Computed values

Task: estimate the DFT-r2SCAN result for Al2Ni3Si [Cmmm, no. 65].
Answer: mean Bader charge (Ni) -1.11 e, mean Bader charge (Al) 1.82 e and mean Bader charge (Si) -0.29 e

Task: estimate the r²SCAN+rVV10 result for Ti2PTe2 [R-3m].
Answer: mean Bader charge (Ti) 1.48 e, mean Bader charge (P) -1.66 e and mean Bader charge (Te) -0.65 e

Q: What does r²SCAN+rVV10 give for S6Sb3Sc [P21/m, no. 11]?
A: The mean Bader charge (Sc) is 1.87 e, the mean Bader charge (Sb) is 1.25 e and the mean Bader charge (S) is -0.94 e.

Task: estimate the DFT-r2SCAN result for In3RuY [Pm-3m, no. 221].
Answer: mean Bader charge (Y) 1.55 e, mean Bader charge (Ru) -1.03 e and mean Bader charge (In) -0.17 e